At the ωB97M-V//ωB97X-D3(BJ) level, gaseous Rh(thd)(CO) (name: carbonyl(2,2,6,6-tetramethyl-3,5-heptanedionato)rhodium) shows a cation relaxation energy (E_relaxed − E_neutral geometry) of -0.23 eV and an anion relaxation energy (E_relaxed − E_neutral geometry) of -0.47 eV.

At the ωB97M-V//ωB97X-D3(BJ) level, gaseous ZrCl2(NMe2)2 (name: dichlorobis(dimethylamido)zirconium) shows a cation relaxation energy (E_relaxed − E_neutral geometry) of -0.67 eV.

At the ωB97M-V//ωB97X-D3(BJ) level, gaseous GeH2(NH3) (name: amminedihydridogermanium) shows a cation relaxation energy (E_relaxed − E_neutral geometry) of -0.61 eV.

At the ωB97M-V//ωB97X-D3(BJ) level, gaseous TaO(NH2) (name: amidooxotantalum) (remark: spin-contaminated) shows a cation relaxation energy (E_relaxed − E_neutral geometry) of -0.11 eV and an anion relaxation energy (E_relaxed − E_neutral geometry) of -0.17 eV.